We ran DFT-PBEsol on sodium solute at the Σ5 (210)[001] coincidence-site-lattice symmetric tilt boundary in bcc molybdenum (one solute per 0.89 nm² of boundary area) (remark: the same calculation in r2SCAN missed its lab check) and found that its solute segregation energy to the lowest-energy site from a substitutional site in bulk Mo (negative if bound) is -0.89 eV.